First-principles data

With GGA-PBEsol, we obtain for Nb₆CN₂ (space group P3̄1m) a transverse speed of sound in a polycrystal of 3.940 km/s and an elastic Debye temperature of 551.7 K.

Calculations on InGa₂PAs₂ (space group I4̄m2) with GGA-PBEsol yield an elastic constant C13 of 50.78 GPa, an elastic constant C33 of 105.5 GPa, an elastic constant C44 of 47.60 GPa, a Poisson's ratio (Hill average) of 0.266, a Vickers hardness (empirical estimate) of 5.717 GPa and a longitudinal speed of sound in a polycrystal of 4.811 km/s.